First-principles data

## rhombohedral ZrTiFeAl3 intermetallic (space group R3m)
PET-OMat-S (machine-learned potential) results
lowest zone-center optical phonon frequency (negative if imaginary): 71.45 1/cm

## cubic copper telluride Cu7Te (space group Fm-3m)
GFN1-xTB (tight binding) results
lowest zone-center optical phonon frequency (negative if imaginary): 55.61 1/cm

## tetragonal RuRh2Pt intermetallic (space group I4/mmm)
DFT (PBEsol) results
lowest zone-center optical phonon frequency (negative if imaginary): 169.1 1/cm
ab-plane electron-phonon resistivity at 300 K: 6.845 μΩ·cm
phonon-limited electrical resistivity ρc at 300 K: 10.14 μΩ·cm
λ: 0.385
electronic MFP λe (T = 300 K): 6.649 nm

## rhombohedral cobalt nickel germanide Co2NiGe2 (space group R3m), at 8 GPa
MACE-MPA-0 (machine-learned potential) results
lowest zone-center optical phonon frequency (negative if imaginary): 141.9 1/cm

## monoclinic Fe6Co4NiPd intermetallic (space group C2/m)
EAM (force field) results
remark: doubtful: it relaxed to a cell whose proportions differ from the given one's by over 8%
lowest zone-center optical phonon frequency (negative if imaginary): 70.90 1/cm

## indium antimonide InSb, +1.2% uniaxial strain along [110]
r2SCAN meta-GGA results
lowest zone-center optical phonon frequency (negative if imaginary): 171.4 1/cm

## orthorhombic RhPtAl2 intermetallic (space group Cmmm), on the lattice of RhNiAl2
r2SCAN meta-GGA results
lowest zone-center optical phonon frequency (negative if imaginary): 117.8 1/cm

## ScCd2 (space group P6/mmm)
HSE06 hybrid DFT results
lowest zone-center optical phonon frequency (negative if imaginary): 60.01 1/cm

## tetragonal SrPb2Bi intermetallic (space group P4/mmm), -0.8% biaxial strain in the (110) plane
PET-OMat-S (machine-learned potential) results
lowest zone-center optical phonon frequency (negative if imaginary): 27.97 1/cm

## trigonal SrYZn2Ga2 intermetallic (space group P-3m1)
HSE06 hybrid DFT results
lowest zone-center optical phonon frequency (negative if imaginary): 84.21 1/cm

## orthorhombic La2PtCu intermetallic (space group Amm2)
r2SCAN meta-GGA results
lowest zone-center optical phonon frequency (negative if imaginary): 67.95 1/cm

## C4F12P2 (space group P-1)
PET-MAD-S 1.6+D3(BJ) (machine-learned potential) results
lowest zone-center optical phonon frequency (negative if imaginary): 29.76 1/cm

## SnGeSi4 (space group P3m1), +1.6% uniaxial strain along [0001]
DFT (PBEsol) results
lowest zone-center optical phonon frequency (negative if imaginary): 39.14 1/cm

## trigonal lanthanum silver cadmium antimonide LaAgCdSb2 (space group P3m1), at 1 GPa
HSE06 hybrid DFT results
lowest zone-center optical phonon frequency (negative if imaginary): 46.70 1/cm

## orthorhombic Y2RuNiZn intermetallic (space group Imm2), +2% biaxial strain in the (001) plane, other dimensions held
MACE-MPA-0 (machine-learned potential) results
lowest zone-center optical phonon frequency (negative if imaginary): 86.78 1/cm

## orthorhombic LaYCo intermetallic (space group Immm), +1.6% uniaxial strain along [100]
PET-OMat-S (machine-learned potential) results
lowest zone-center optical phonon frequency (negative if imaginary): 39.05 1/cm